Computed values

Crystal; Space group; System; Theory; Remark; Result
RbAu3Se2; P-3m1; holes; r²SCAN+SOC; -; "Seebeck coefficient S at T = 900 K and doping concentration 1e+18 cm⁻³ 625 uV/K; Seebeck coefficient S at T = 900 K and doping concentration 1e+19 cm⁻³ 428 uV/K; Seebeck coefficient S at T = 900 K and doping concentration 1e+20 cm⁻³ 241 uV/K; Seebeck coefficient S at T = 900 K and doping concentration 1e+21 cm⁻³ 96 uV/K"
monoclinic ScSb3S6; P21/m; holes; HSE06+SOC; -; "Seebeck coefficient S at T = 900 K and doping concentration 1e+18 cm⁻³ 638 uV/K; Seebeck coefficient S at T = 900 K and doping concentration 1e+19 cm⁻³ 442 uV/K; Seebeck coefficient S at T = 900 K and doping concentration 1e+20 cm⁻³ 245 uV/K; Seebeck coefficient S at T = 900 K and doping concentration 1e+21 cm⁻³ 66 uV/K"
rhombohedral SnZrCa2O6; R3; electrons; r²SCAN+SOC; -; "Seebeck coefficient S at T = 900 K and doping concentration 1e+18 cm⁻³ -708 uV/K; Seebeck coefficient S at T = 900 K and doping concentration 1e+19 cm⁻³ -510 uV/K; Seebeck coefficient S at T = 900 K and doping concentration 1e+20 cm⁻³ -314 uV/K; Seebeck coefficient S at T = 900 K and doping concentration 1e+21 cm⁻³ -137 uV/K"
orthorhombic CuK2P; Cmcm; holes; r²SCAN+SOC; The undoped crystal's own electrons and holes change the coefficient by 10 μV/K or more up to 10¹⁸ per cm³ at 900 K, and the second set's often at heavier doping and lower temperature too. Those values hang on the gap, and on giving electrons and holes the same relaxation time. r2SCAN usually makes a gap too narrow. HSE06 gives these bands a gap of 1.88 eV; "Seebeck coefficient S at T = 900 K and doping concentration 1e+18 cm⁻³ 762 uV/K; Seebeck coefficient S at T = 900 K and doping concentration 1e+19 cm⁻³ 617 uV/K; Seebeck coefficient S at T = 900 K and doping concentration 1e+20 cm⁻³ 420 uV/K; Seebeck coefficient S at T = 900 K and doping concentration 1e+21 cm⁻³ 227 uV/K"
anti-Ruddlesden–Popper Ba4As2O; I4/mmm; holes; r²SCAN+SOC; The undoped crystal's own electrons and holes change the coefficient by 10 μV/K or more up to 10¹⁸ per cm³ at 900 K, and the second set's often at heavier doping and lower temperature too. Those values hang on the gap, and on giving electrons and holes the same relaxation time. r2SCAN usually makes a gap too narrow. HSE06 gives these bands a gap of 1.13 eV; "Seebeck coefficient S at T = 900 K and doping concentration 1e+18 cm⁻³ 501 uV/K; Seebeck coefficient S at T = 900 K and doping concentration 1e+19 cm⁻³ 477 uV/K; Seebeck coefficient S at T = 900 K and doping concentration 1e+20 cm⁻³ 295 uV/K; Seebeck coefficient S at T = 900 K and doping concentration 1e+21 cm⁻³ 155 uV/K"
hexagonal SnCuY3S7; P63; holes; r²SCAN+SOC; -; "Seebeck coefficient S at T = 900 K and doping concentration 1e+18 cm⁻³ 714 uV/K; Seebeck coefficient S at T = 900 K and doping concentration 1e+19 cm⁻³ 515 uV/K; Seebeck coefficient S at T = 900 K and doping concentration 1e+20 cm⁻³ 318 uV/K; Seebeck coefficient S at T = 900 K and doping concentration 1e+21 cm⁻³ 128 uV/K"
rhombohedral Ga2SrSb2O7; R32; holes; HSE06+SOC; -; "Seebeck coefficient S at T = 900 K and doping concentration 1e+18 cm⁻³ 773 uV/K; Seebeck coefficient S at T = 900 K and doping concentration 1e+19 cm⁻³ 574 uV/K; Seebeck coefficient S at T = 900 K and doping concentration 1e+20 cm⁻³ 379 uV/K; Seebeck coefficient S at T = 900 K and doping concentration 1e+21 cm⁻³ 199 uV/K"
monoclinic GaSr2GeP; P21/m; holes; r²SCAN+SOC; The undoped crystal's own electrons and holes change the coefficient by 10 μV/K or more up to 10¹⁸ per cm³ at 300 K, up to 10¹⁹ at 600 K and up to 10²⁰ at 900 K, and the second set's often at heavier doping and lower temperature too. Those values hang on the gap, and on giving electrons and holes the same relaxation time. r2SCAN usually makes a gap too narrow. HSE06 gives these bands a gap of 0.39 eV; "Seebeck coefficient S at T = 900 K and doping concentration 1e+18 cm⁻³ 46 uV/K; Seebeck coefficient S at T = 900 K and doping concentration 1e+19 cm⁻³ 63 uV/K; Seebeck coefficient S at T = 900 K and doping concentration 1e+20 cm⁻³ 122 uV/K; Seebeck coefficient S at T = 900 K and doping concentration 1e+21 cm⁻³ 30 uV/K"
orthorhombic AgYBaSe2S; Cmcm; holes; r²SCAN+SOC; -; "Seebeck coefficient S at T = 900 K and doping concentration 1e+18 cm⁻³ 656 uV/K; Seebeck coefficient S at T = 900 K and doping concentration 1e+19 cm⁻³ 459 uV/K; Seebeck coefficient S at T = 900 K and doping concentration 1e+20 cm⁻³ 271 uV/K; Seebeck coefficient S at T = 900 K and doping concentration 1e+21 cm⁻³ 126 uV/K"
monoclinic Sr2Te3O8; C2/c; holes; HSE06+SOC; The holes are so heavy that they may hop rather than move in bands, which the calculation assumes; "Seebeck coefficient S at T = 900 K and doping concentration 1e+18 cm⁻³ 804 uV/K; Seebeck coefficient S at T = 900 K and doping concentration 1e+19 cm⁻³ 606 uV/K; Seebeck coefficient S at T = 900 K and doping concentration 1e+20 cm⁻³ 408 uV/K; Seebeck coefficient S at T = 900 K and doping concentration 1e+21 cm⁻³ 207 uV/K"
tetragonal Dy2O2Te; I4/mmm; electrons; HSE06; -; "Seebeck coefficient S at T = 900 K and doping concentration 1e+18 cm⁻³ -708 uV/K; Seebeck coefficient S at T = 900 K and doping concentration 1e+19 cm⁻³ -510 uV/K; Seebeck coefficient S at T = 900 K and doping concentration 1e+20 cm⁻³ -311 uV/K; Seebeck coefficient S at T = 900 K and doping concentration 1e+21 cm⁻³ -114 uV/K"
triclinic Al2MgCa4Si3O14; P1; holes; HSE06+SOC; The holes are so heavy that they may hop rather than move in bands, which the calculation assumes; "Seebeck coefficient S at T = 900 K and doping concentration 1e+18 cm⁻³ 761 uV/K; Seebeck coefficient S at T = 900 K and doping concentration 1e+19 cm⁻³ 563 uV/K; Seebeck coefficient S at T = 900 K and doping concentration 1e+20 cm⁻³ 364 uV/K; Seebeck coefficient S at T = 900 K and doping concentration 1e+21 cm⁻³ 160 uV/K"
monoclinic SnSe2O6; P21/c; electrons; r²SCAN+SOC; -; "Seebeck coefficient S at T = 900 K and doping concentration 1e+18 cm⁻³ -698 uV/K; Seebeck coefficient S at T = 900 K and doping concentration 1e+19 cm⁻³ -500 uV/K; Seebeck coefficient S at T = 900 K and doping concentration 1e+20 cm⁻³ -303 uV/K; Seebeck coefficient S at T = 900 K and doping concentration 1e+21 cm⁻³ -117 uV/K"
orthorhombic AgYSrTe2S; Cmcm; holes; HSE06+SOC; -; "Seebeck coefficient S at T = 900 K and doping concentration 1e+18 cm⁻³ 617 uV/K; Seebeck coefficient S at T = 900 K and doping concentration 1e+19 cm⁻³ 419 uV/K; Seebeck coefficient S at T = 900 K and doping concentration 1e+20 cm⁻³ 228 uV/K; Seebeck coefficient S at T = 900 K and doping concentration 1e+21 cm⁻³ 75 uV/K"
CsCl-type TlI; Pm-3m; electrons; HSE06+SOC; -; "Seebeck coefficient S at T = 900 K and doping concentration 1e+18 cm⁻³ -468 uV/K; Seebeck coefficient S at T = 900 K and doping concentration 1e+19 cm⁻³ -275 uV/K; Seebeck coefficient S at T = 900 K and doping concentration 1e+20 cm⁻³ -112 uV/K"
monoclinic SmB3O6; C2/c; holes; HSE06; -; "Seebeck coefficient S at T = 900 K and doping concentration 1e+18 cm⁻³ 784 uV/K; Seebeck coefficient S at T = 900 K and doping concentration 1e+19 cm⁻³ 586 uV/K; Seebeck coefficient S at T = 900 K and doping concentration 1e+20 cm⁻³ 389 uV/K; Seebeck coefficient S at T = 900 K and doping concentration 1e+21 cm⁻³ 197 uV/K"